Formula & Space group & Theory & Result \\
\hline
VSn$_2$ & Fddd & DFT-r2SCAN & V 3d electron count per atom (filled states) 4.0; centroid of the occupied V 3d PDOS (E$_F$ = 0) -1.60 eV; Sn 5s electron count per atom (filled states) 1.5; centroid of the occupied Sn 5s PDOS (E$_F$ = 0) -7.20 eV; Sn 5p electron count per atom (filled states) 2.6; centroid of the occupied Sn 5p PDOS (E$_F$ = 0) -3.24 eV \\
CuAg$_5$ & C2/m & DFT-r2SCAN & Cu 3d electron count per atom (filled states) 9.8; centroid of the occupied Cu 3d PDOS (E$_F$ = 0) -2.42 eV; Ag 4d electron count per atom (filled states) 9.9; centroid of the occupied Ag 4d PDOS (E$_F$ = 0) -4.85 eV \\
BaZn$_2$InSn & P4/nmm & DFT-r2SCAN & Ba 5p electron count per atom (filled states) 6.0; centroid of the occupied Ba 5p PDOS (E$_F$ = 0) -13.69 eV; Zn 3d electron count per atom (filled states) 10; centroid of the occupied Zn 3d PDOS (E$_F$ = 0) -7.46 eV; In 5s electron count per atom (filled states) 1.4; centroid of the occupied In 5s PDOS (E$_F$ = 0) -5.28 eV \\
Yb$_2$Au & Pnma & DFT-r2SCAN & Yb 5d electron count per atom (filled states) 1.7; centroid of the occupied Yb 5d PDOS (E$_F$ = 0) -2.43 eV; Yb 4f electron count per atom (filled states) 13.8; centroid of the occupied Yb 4f PDOS (E$_F$ = 0) -0.38 eV; Au 5d electron count per atom (filled states) 9.5; centroid of the occupied Au 5d PDOS (E$_F$ = 0) -5.13 eV \\
YV$_2$Al$_{20}$ & Fd$\bar{3}$m & DFT-r2SCAN & Y 4d electron count per atom (filled states) 2.5; centroid of the occupied Y 4d PDOS (E$_F$ = 0) -3.08 eV; V 3d electron count per atom (filled states) 4.3; centroid of the occupied V 3d PDOS (E$_F$ = 0) -2.15 eV; Al 3p electron count per atom (filled states) 2.1; centroid of the occupied Al 3p PDOS (E$_F$ = 0) -4.35 eV \\
KHg$_2$RhF$_8$ & P2/m & DFT-r2SCAN & F 2p electron count per atom (filled states) 5.6; barycentre of the filled part of the F 2p band referenced to the valence band edge E$_v$ -4.07 eV \\
C$_{12}$H$_8$F$_6$O$_3$ & P$\bar{1}$ & r2SCAN+rVV10 & F 2p electron count per atom (filled states) 5.2; barycentre of the filled part of the F 2p band referenced to the valence band edge E$_v$ -6.35 eV \\
CaAgAsO$_4$ & Cmcm & DFT-r2SCAN & O 2p electron count per atom (filled states) 5.1; barycentre of the filled part of the O 2p band referenced to the valence band edge E$_v$ -3.43 eV \\
Ba$_2$CoZn$_4$ & I4/mmm & DFT-r2SCAN & Ba 5p electron count per atom (filled states) 6.0; centroid of the occupied Ba 5p PDOS (E$_F$ = 0) -14.16 eV; Co 3d electron count per atom (filled states) 8.2; centroid of the occupied Co 3d PDOS (E$_F$ = 0) -1.75 eV; Zn 3d electron count per atom (filled states) 10; centroid of the occupied Zn 3d PDOS (E$_F$ = 0) -7.10 eV \\
KCuMnSe2S & Cmcm & DFT-r2SCAN & Se 4p electron count per atom (filled states) 4.8; centroid of the occupied Se 4p PDOS (E$_F$ = 0) -2.83 eV; S 3p electron count per atom (filled states) 4.9; centroid of the occupied S 3p PDOS (E$_F$ = 0) -3.39 eV \\
Ti$_2$FeRu$_2$Rh$_3$B$_2$ & Pbam & DFT-r2SCAN & Ti 3d electron count per atom (filled states) 2.7; centroid of the occupied Ti 3d PDOS (E$_F$ = 0) -2.48 eV; Fe 3d electron count per atom (filled states) 6.4; centroid of the occupied Fe 3d PDOS (E$_F$ = 0) -3.87 eV; Ru 4d electron count per atom (filled states) 7.3; centroid of the occupied Ru 4d PDOS (E$_F$ = 0) -2.96 eV \\
Bi$_2$CuRuO$_6$ & P2$_1$/c & r2SCAN+U & Ru 4d electron count per atom (filled states) 5.7; barycentre of the filled part of the Ru 4d band referenced to the valence band edge E$_v$ -4.41 eV; O 2p electron count per atom (filled states) 4.9; barycentre of the filled part of the O 2p band referenced to the valence band edge E$_v$ -4.02 eV \\